PBEsol on r²SCAN+rVV10 geometries gives perovskite CaTiO3 with 6 Sr for Ca and 6 Hf for Ti in 8 formula units (one quasi-random cell, stress-free, space group P1, pseudocubic axes a ≤ b ≤ c) (remark: not checked against measurements) a mean Born effective charge of Ca along a of 2.52 e, a mean Born effective charge of Ca along b of 2.51 e, a mean Born effective charge of Ca along c of 2.51 e, a mean Born effective charge of Sr along a of 2.48 e, a mean Born effective charge of Sr along b of 2.50 e and a mean Born effective charge of Sr along c of 2.58 e.